First-principles data

With r²SCAN, we obtain for N substituting for O near the a-Al₂O₃/a-In₃GaZn₂O₈ interface (2.4 Å into the amorphous In3GaZn2O8 from interface 1, at a site bonded to 2 Ga + 1 Zn) (remark: one site in one model; a metastable level in HSE06; the glass itself may hold the carrier; includes a wider rearrangement of the stack; not converged with the cell's size; the same calculation in HSE06 missed its lab check) a transition level above valence band of amorphous In3GaZn2O8 (+4/+3) of 0.86 eV, a transition level above valence band of amorphous In3GaZn2O8 (+3/+2) of 1.07 eV and a transition level above valence band of amorphous In3GaZn2O8 (+1/0) of 0.38 eV. With r²SCAN, we obtain for Cl_i near the a-HfO₂/a-In₃GaZn₂O₈ interface (0.3 Å into the amorphous In3GaZn2O8 from interface 2, bonded to 1 O + 1 Zn at charge +1, bonded to 2 Hf + 1 Zn at charge -1) (remark: one site in one model; the glass itself may hold the carrier; includes a wider rearrangement of the stack; the defect moves or rebonds away from this site; not converged with the cell's size; the same calculation in HSE06 missed its lab check) a transition level above valence band of amorphous In3GaZn2O8 (+1/-1) of 0.54 eV.